Calculated properties

1. (110)-oriented NbO-type rhenium mononitride surface: r2SCAN E_surf 2.11 J m-2
2. NbIrBa2O6 (Fm-3m, no. 225): r2SCAN shear modulus μ 93 GPa, E 239 GPa
3. Nb2Y2O7 (I41md, no. 109): r2SCAN density 5.85 g cm⁻³, energy above the lowest-energy combination of other phases 68 meV/atom, cohesive energy 7.04 eV per atom
4. Na5SiP3 (P21/c): r2SCAN shear modulus μ 19 GPa, E 48 GPa
5. TaW17MoS35 (Cm): r²SCAN+rVV10 maximum local magnetic moment 3.10 μB, saturation magnetisation μ_0M_s 0.00 T, E(lowest non-FM order) − E(FM) -3 meV per magnetic atom
6. Na3SbO (P-1, no. 2): HSE06 theoretical minimum direct band gap 1.12 eV
7. Bi2Ge4O11 (P42/m, no. 84): a learned potential, on slabs that it relaxed and DFT didn't area-weighted surface energy of the Wulff shape (MLIP-relaxed slabs, no DFT relaxation) 0.54 J m-2, surface area share of the dominant form in the equilibrium morphology (slabs relaxed by ML potential, not DFT) 81 %, Wulff shape flatness (MLIP-relaxed slabs, no DFT relaxation) 1, equilibrium crystal shape (ECS) elongation from MLFF-relaxed slabs without DFT relaxation 2.07, sphericity Ψ of the Wulff construction from slabs optimized with a machine-learned interatomic potential and not with DFT 0.76
8. Ag2CaSiSe4 (I222, no. 23): r²SCAN+rVV10 total magnetic moment per atom 0.00 μ_B/atom
9. Mg3ZnIn8S16 (P-4m2): an optimally tuned hybrid with spin-orbit coupling theoretical VBM–CBM gap 3.06 eV
10. zinc-blende magnesium telluride: HSE06 theoretical minimum direct band gap 3.33 eV [experimental value: band gap = 3.4 eV (zincblende, direct, low temperature)]
11. selenium dioxide (Pna21, no. 33): r²SCAN+rVV10 total magnetic moment per atom 0.00 μ_B/atom
12. Ni6Sn5 (C2/c): r2SCAN shear modulus μ 67 GPa, E 172 GPa
13. aluminum antimonate (P2/c, no. 13): r²SCAN+rVV10 total magnetic moment per atom 0.00 μ_B/atom
14. BeIr6Y2 (Fm-3m, no. 225): r2SCAN V/N 15.7 Å3/atom
15. PdCsSe (P21/c, no. 14): r2SCAN formation enthalpy -0.84 eV per atom
16. (20-23)-oriented W4HfC5 surface (P63/mmc, no. 194): r2SCAN E_surf 3.41 J m-2